compound; symmetry; system; method; remark; result
BeAl2SnN4; Pmn21; -; r²SCAN; -; energy of formation -1.0 eV/atom
CaY2MgAl2Hf2O12; I-42d; -; r2SCAN+U ΔSCF, scaled to measurement; -; estimated energy of Ce³⁺'s lowest 4f-5d absorption 3.17 eV
Y2SiBr2; P-3m1; -; r2SCAN+D4; -; net moment 0.0 μB/atom
(100) CuGeO3 surface; P21/m; -; r2SCAN+U+rVV10; -; surface energy 0.3 J/m2
A15 Nb3Ge; Pm-3n; O(i) defect; r²SCAN; in a cell of 16 atoms; "binding energy of one added O atom 2.81 eV; volume that one added O atom takes up 12.0 Å³"
Hf5Sn3; P63/mcm; -; r²SCAN; -; "density 11.87 g/cm³; energy above competing phases -24 meV/atom; states at Fermi level 0.45 per eV per atom"
Hf2Pb2C; R-3m; -; vdW-DF-cx; -; energy of formation -0.5 eV/atom
La4Y2O9; C2/m; -; r²SCAN; -; volume 16 Å³/atom
Ba2ZnTeO6; Fm-3m; -; r²SCAN; -; net moment 0.0 μB/atom
LiBaLaWO6; P31c; -; HSE; -; computed band gap 5.0 eV
Rb3W2Si2N8; P-4m2; -; r²SCAN; -; computed band gap 0.0 eV
FeCo3Pt2; P2/c; -; r²SCAN; -; "density 13.58 g/cm³; energy above competing phases 85 meV/atom; cohesive energy 5.16 eV/atom; states at Fermi level 0.72 per eV per atom"
Ni2Cu4Zn5Ga2; R-3m; -; r²SCAN; -; bulk modulus 136 GPa
Fe3NiAl4; Pmma; -; r²SCAN; -; net moment 0.0 μB/atom
(10-11) Pd3Te2 surface; R32; -; r²SCAN; -; surface energy 0.6 J/m2
KAgSe; P63/mmc; -; r²SCAN; -; bulk modulus 32 GPa